Task: estimate the transition-state theory with Eckart tunneling on ωB97M-V//ωB97X-D3(BJ) result for the gas-phase protolysis Ru(C2H5)Cp(CO)2 + PH3 → Ru(PH2)Cp(CO)2 + C2H6 (remark: this method missed its lab check on rates; part of the path wasn't followed, so the barrier may be higher).
Answer: log₁₀ reaction probability per collision (100 °C, high-pressure limit) -32.0, log₁₀ reaction probability per collision (200 °C, high-pressure limit) -26.2, log₁₀ reaction probability per collision (300 °C, high-pressure limit) -22.3 and log₁₀ reaction probability per collision (400 °C, high-pressure limit) -19.6

Task: estimate the rev-vdW-DF2 result for a 5-layer stack of BN in Ab Ca Ab Ba Ac stacking (sites lettered from the bottom, anions in capitals) (remark: not checked against measurements; this method probably binds layers somewhat too strongly).
Answer: interlayer binding energy per unit area per interface 21.28 meV/Å^2

Task: estimate the ωB97M-V/SMD//B3LYP-D4 with no outer waters result for the uncharged aqueous species [Hf(C₄H₃O₅)(OH)(H₂O)₃] (distorted capped octahedral, singlet, ligand bound by 1 alcohol O and 2 carboxyl O; ligand, in any protonation state: L-malate).
Answer: E(HOMO) -9.653 eV, LUMO level (possibly a diffuse orbital) 0.546 eV, ΔG_solv (implicit solvent) -314.8 kJ/mol and magnitude of the dipole moment 24.13 D

Q: What does r2SCAN+rVV10 give for GaN(10-10) whose top Ga and N atoms carry one OH and one H respectively, after adsorbing 6.1 HCl per nm² (0.99 nm² cell) (remark: a rebuilt layer, which a real surface needn't reach)?
A: The vacuum level shift relative to the unmodified surface, referenced to the electrostatic potential deep in the slab is 1.16 eV.

Q: What does r²SCAN give for a pair made of Hf-site Sr and O-site S in baddeleyite-type hafnium oxide (charge -2, on the O site with 3 Hf at 2.04 to 2.14 Å) (remark: such values missed their lab check)?
A: The O 1s BE(defective) − BE(pristine), initial state only, 2-atom mean for the higher-valued of 2 kinds of site at 3.5 Å from the defect centre is -0.51 eV, the O 1s XPS binding energy shift from the pristine host (initial-state approximation, one atom 3.6 Å away from the defect center) is -0.82 eV, the O 1s XPS binding energy shift from the pristine host (initial-state approximation, one atom 3.8 Å away from the defect center) is -0.35 eV and the O 1s XPS binding energy shift from the pristine host (initial-state approximation, one atom 3.9 Å away from the defect center) is -0.58 eV.

Q: What does PBEsol on r2SCAN+rVV10 geometries give for a metal-ferroelectric-metal stack of (111)-oriented Pca2_1 Hf₀.₅Zr₀.₅O₂ and Pt(111) electrodes at zero bias (6 cation planes thick, ordered alloy, fcc Pt strained to fit the film, abrupt single-domain model, polarization counted from cubic fluorite, with 1/2 H added for each outermost cation at its top interface) (remark: not checked against measurements; an electrode reconstructed)?
A: The difference in average electron barrier height of the two interfaces (polarization up minus down) is 0.06 eV and the net energy change on reversing the polarization from down to up is 0.09 J/m².

Task: estimate the optB88-vdW//rev-vdW-DF2 result for the reaction Co(acac)2* → Co(CH3C(O)CC(CH3)O)(acac)* + H* on Co/Si-terminated CoSi2(110) (acac: acetylacetonate) (remark: the same calculation in rev-vdW-DF2 missed its lab check).
Answer: Ea from the adsorbed reactant 1.30 eV and apparent activation energy relative to the gas-phase reactant -1.83 eV

Q: What does binary-encounter-Bethe (BEB) theory on Hartree-Fock orbitals with an ωB97M-V threshold give for gaseous SiH(NMe2) (name: (dimethylamido)hydridosilicon) (remark: this method missed its lab check)?
A: The maximum total EI cross section is 11.6 Å².

Task: estimate the LAK on r2SCAN geometries result for an O atom (bonded to 1 In and 3 Ga; 2.70 Å from the defect) at interstitial H (charge +1; as a hydroxyl; nearest metals Ga at 2.5 Å, In at 2.6 Å, Ga at 2.6 Å, In at 2.6 Å and Ga at 2.7 Å) in amorphous InGaO_x (In/Ga = 1/5) (remark: such values missed their lab check; a learned potential made the glass).
Answer: ¹⁷O quadrupole coupling C_Q (eQV_zz/h) 2.95 MHz

Q: What does LAK on r2SCAN geometries give for an O atom (bonded to 4 In at 2.07 to 2.35 Å) in amorphous In-Ga oxide (In:Ga = 3:1) (defect-free, quenched sample 7) (remark: such values missed their lab check; a learned potential made the glass)?
A: The ¹⁷O quadrupole coupling C_Q (eQV_zz/h) is 1.81 MHz.

Task: estimate the r²SCAN result for the (01-12) surface of TiSi2 in P6222 (C40 structure, 15.3 Å slab, relaxed in the 1×1 cell, cut between atomic planes 0.44 Å apart, with 1 Si per cell outermost on one side and 2 Si per cell on the other, on the side cut with 1 Si per cell outermost, for the Si atom 1.12 Å below the outermost atom) (remark: r2SCAN probably overstates the clean faces' magnetism).
Answer: out-of-plane displacement Δz from the bulk site (positive outward) 0.32 Å, lateral displacement relative to the bulk-terminated position 0.69 Å, Bader effective charge Q -0.72 e and d_min(Si-Si) 2.373 Å

Q: What does r2SCAN+rVV10 give for the reaction AsH3(g) + CH3* → AsH2* + CH4(g) (exchange with a surface group; the molecule's H atom bonds to the surface group's C atom, and the rest of the molecule stays on the surface) at a surface Ga atom on (110) face of GaP, otherwise bare (a neighbouring P bears H, 1.25 nm² cell) (remark: its k-points omit Γ, so the gap may be too wide)?
A: The theoretical pre-reaction bandgap of the thin slab with surface states included is 1.90 eV, the theoretical thin-slab band gap with surface states for the activated complex is 2.00 eV and the theoretical electronic gap of the thin slab model with its surface states following the reaction and release of any volatile product is 1.87 eV.

Task: estimate the rev-vdW-DF2//r2SCAN+rVV10 result for the clean rutile GeO₂(110) surface after O → 2 Br exchange at 2.8 O sites per nm² (1.07 nm² cell) (remark: sensitive to the slab's thickness).
Answer: vacuum level shift relative to the unmodified surface, referenced to the electrostatic potential deep in the slab -0.28 eV

Q: What does r2SCAN + T-matrix and Boltzmann transport give for interstitial Al in wurtzite ZnO in P63mc (charge +3, no free-carrier scattering, 1e20 defects/cm³) (remark: this method missed its lab check on dopants that give free carriers; the defect's scattering is probably a little low; the longest shear waves are probably too slow; rough, as an atom is too loosely held to be harmonic; its structure depends on the supercell's size)?
A: The mean defect-induced phonon scattering rate at 0.5 THz is 0.31 ns⁻¹ and the mean defect-induced phonon scattering rate at 1 THz is 7.1 ns⁻¹.

Task: estimate the HSE06-D3(BJ)//r2SCAN+rVV10 result for the reaction AsH3(g) + CH3* → AsH2* + CH4(g) (exchange with a surface group; the molecule's H atom bonds to the surface group's C atom, and the rest of the molecule stays on the surface) at a surface Ga atom on otherwise uncovered (110) surface of GaAs (a neighbouring As bears H, 1.35 nm² cell) (remark: not checked against measurements).
Answer: forward reaction barrier from the adsorbed state 1.06 eV, saddle-point energy relative to the separated reactants 0.15 eV and backward barrier from the adsorbed products 1.45 eV

Task: estimate the r2SCAN+rVV10//rev-vdW-DF2 result for the reaction TiCpCl3* + Si* → TiCpCl2* + SiCl* on Si/Ti-terminated Ti5Si3(0001) (remark: this method puts whole depositions too far uphill; run without spin, with rev-vdW-DF2's change with spin added; the program warned about an electronic state; an adsorbate's ring lies on the surface, and has nearly left its metal).
Answer: reaction energy for separately adsorbed reactants and products -1.01 eV

Task: estimate the transition-state theory on RPBE//r2SCAN+rVV10 result for the ligand transfer F* + SnCl4 → Cl* + SnFCl3, which hands Cl to a top Hf atom (originally bonded to 6 F) on HfF₄(100) (1.52 nm² cell) (remark: r2SCAN+rVV10 missed its lab check on barriers; a higher saddle may lie on the way).
Answer: log10 of the pseudo-first-order rate constant in s⁻¹ per free site, from the gas at 1 Torr and 150 °C -13.6, log10 of the pseudo-first-order rate constant in s⁻¹ per free site, from the gas at 1 Torr and 250 °C -11.0 and log10 of the pseudo-first-order rate constant in s⁻¹ per free site, from the gas at 1 Torr and 350 °C -9.2

Task: estimate the harmonic transition-state theory on RPBE//rev-vdW-DF2 result for the reaction CH2CH* → CH2* + CH* on Hf/N-terminated HfN(100).
Answer: lg(k_fwd/s⁻¹) at 200 °C -8.6, lg(k_fwd/s⁻¹) at 300 °C -4.8, lg(k_fwd/s⁻¹) at 400 °C -2.2 and log10 of the reverse rate constant in s⁻¹ at 300 °C, per site at unit coverages 6.3

Task: estimate the r²SCAN result for Cd-substituted wurtzite ZnS (50% cation-site substitution) (stress-free, one quasi-random Zn24Cd24S48 cell, single domain) (remark: not checked against measurements; uncertain, as one strain is very soft).
Answer: d33 5.1 pm/V, d31 -2.8 pm/V and d15 -7.8 pm/V

Q: What does r2SCAN+rVV10 give for the reaction Zr-O + HBr → Zr-Br + H-O of one molecule with one Zr-O bond in Zr₂Al₂O₇ in the amorphous state (at one 2.03 Å bond picked for a low transition state, with the attacked Zr bonded to 7 O, and the leaving O to 1 Al and 2 Zr at angles of 104° and 129° to the bond) (remark: this method missed its lab check on reaction energies; a learned potential made the glass; other bonds change too; the search is unsure in glasses with a metal; the molecule falls apart with no barrier; the attacked bond doesn't fully break)?
A: The Gibbs free energy of reaction at 25 °C with each gas at 1 bar is 1.03 eV, the Gibbs free energy of reaction at 400 °C with each gas at 1 bar is 1.67 eV and the Gibbs free energy of reaction at 900 °C with each gas at 1 bar is 2.52 eV.

Q: What does optB88-vdW on rev-vdW-DF2 geometries give for an ordered monolayer of the carboxylic acid C19H38O2 (R-COOH → RCOO* + ½ H2, R = octadecyl) on bare W₂N(001) crystallizing in the tetragonal β-Mo₂N type (3.64 molecules per nm², 2 per cell) (remark: this kind of calculation missed its lab check; such changes were mostly too negative; noisy by about 0.05 eV)?
A: The WF shift vs. uncoated substrate is -1.22 eV.

Task: estimate the BEEF-vdW on rescaled rev-vdW-DF2 geometries result for Pd substituted for one Mo atom 4.6 Å beneath the Mo/Si-terminated tetragonal MoSi₂(110) surface (remark: the same calculation in rev-vdW-DF2 missed its lab check on pure metals).
Answer: substitutional energy of Pd at the Mo site (μ_Pd and μ_Mo from the pure solids) 2.21 eV

Task: estimate the LC-ωPBE-D3(BJ)/SMD//B3LYP-D4 result for the aqueous reaction H2O2 + GeH(GeH3)(SiH3)2 → H2O + Ge(OH)(GeH3)(SiH3)2 (undissociated molecules at 1 mol/L in pure water, no explicit solvent) (remark: checked against only a few measurements).
Answer: change in Gibbs energy on reaction at 25 °C -343.7 kJ/mol

Q: What does PW6B95-D3(BJ)//ωB97X-D3(BJ) give for ScH₂Br + AlH₃ → ScH₃ + AlH₂Br (gas-phase ligand exchange) (remark: not checked against measurements)?
A: The enthalpy of reaction at 298 K is 71.9 kJ/mol.

Q: What does LAK on r2SCAN geometries give for an O atom (bonded to 3 Ga at 1.86 to 2.07 Å) in amorphous phase of In-Ga-Zn-O with 1:4:1 cation stoichiometry (defect-free, quenched sample 5) (remark: such values missed their lab check; a learned potential made the glass)?
A: The ¹⁷O quadrupole coupling C_Q (eQV_zz/h) is 4.92 MHz.

Task: estimate the rev-vdW-DF2 result for the band of the O-C stretch of CH3 bonded to O (the lower in wavenumber of 2 such; one mode per cell) at the reacting site after the step O-Hf(OMe)3* + H2O → O-Hf(OH)(OMe)2* + MeOH (earlier: Hf(OMe)4 monomer binds at O-H and loses OMe as MeOH) on α-cristobalite SiO2(101) with 4.9 single silanols per nm² (1.6 nm² cell) (remark: such values missed their lab check in r2SCAN+rVV10; the product may have lower forms).
Answer: harmonic vibrational frequency 1072 cm-1

Task: estimate the HSE06 on r2SCAN+rVV10 geometries result for a bilayer of PtSSe (S-Pt-Se from the bottom) in AbC AcB stacking (sites lettered from the bottom, anions in capitals) (remark: not checked against measurements).
Answer: theoretical E_gap 1.4 eV

Task: estimate the RPBE on r2SCAN geometries result for Os diffusing by the vacancy mechanism in Ta₂AlC in P6₃/mmc (on Al's site, paired with a vacancy of Al) (remark: the same calculation in r2SCAN missed its lab check).
Answer: Q at fixed vacancy concentration 1.05 eV

Q: What does harmonic transition-state theory on RPBE//rev-vdW-DF2 give for the formation of Ni(NO)* and cyclo[CCHCHCHCH]* from Ni(cyclo[CCHCHCHCH])(NO)* on the Ni₂Al₃(10-11) surface terminated by Al atoms (remark: a ligand is bound by another atom than usual; the surface itself rearranges; a lower path, on which other bonds change too, may exist; a lower minimum than the products' lies just after the saddle; DFT didn't follow the whole path)?
A: The log10 of the reverse rate constant in s⁻¹ at 300 °C, per site at unit coverages is -4.5.

Task: estimate the optB88-vdW//rev-vdW-DF2 result for the elementary step cyclo[C(CO)CHCHCHCH]* → cyclo[CCHCHCHCH]* + CO* over Rh(100) (remark: the same calculation in rev-vdW-DF2 missed its lab check).
Answer: Ea from the adsorbed reactant 0.79 eV and apparent activation energy relative to the gas-phase reactant -2.99 eV

Task: estimate the r²SCAN result for La-site C in A-lanthanum oxide (net spin 1 μB at charge -4 and 0 μB at charge -5) (remark: the same atoms are lower as another defect; an unsure charge correction; the host also self-traps holes; such energies were too low in their lab check).
Answer: Eem for hole capture at q = -5 (vertical, if radiative) 2.70 eV

Q: What does PBEsol on HSE06 geometries give for Au on Si's site in 3C-SiC in F-43m (3C polytype, charge +1, spin 1, about C1 symmetry) (remark: the ground state is unsure)?
A: The sum of Au atomic spin populations is 0.34 electrons, the sum of C atomic spin populations is 1.41 electrons and the sum of Si atomic spin populations is 0.24 electrons.